According to DFT (r2SCAN), ReSi (Pm-3m) has a density of 13.64 g/cm³, a cohesive energy of 6.25 eV/atom and a states at Fermi level of 0.547 per eV per atom. In the lab, ReSi (FeSi type (B20), P213) shows a density of 13.4 g/cm³.

At the r²SCAN+U+rVV10 level, orthorhombic RbTiCl4 (Cmcm, no. 63) shows a volume of 27.6 Å³ per atom.